Calculated properties

According to rev-vdW-DF2, a 2D form of MgSn$_3$O$_4$ (No. 25) (2 layers thick) (remark: doubtful) has an electron affinity (EA) of 3.7 eV.
At the vdW-DF-cx level, a (001)-oriented diamond cubic Si surface (hydrogen-terminated film, 5.5 Å thick) shows an electron affinity (EA) of 3.4 eV.